First-principles data

[r²SCAN] La9AlSn2 in P4/mmm: La 5d orbital occupancy per atom = 2.3, band center ε_5d − E_F of occupied La states = -1.18 eV, La 4f orbital occupancy per atom = 0.1, band center ε_4f − E_F of occupied La states = -0.85 eV, Al 3p orbital occupancy per atom = 2.1, band center ε_3p − E_F of occupied Al states = -1.12 eV
[r2SCAN+U] thallium nickelate (TlNiO3) in Pnma: μ_0M = 0.22 T, spin polarization ratio at the Fermi level = 100 %